First-principles data

formula	space group	system	method	cubic anharmonicity of the forces at classical thermal amplitudes as a percentage of the harmonic term	percent 4-phonon contribution to τ⁻¹ of heat-carrying phonons	percent of lattice heat conduction due to interband phonon tunneling
Na₂Ca₃Br₈	C2/m, #12	calculated at 300 K	r2SCAN+rVV10	28	25	22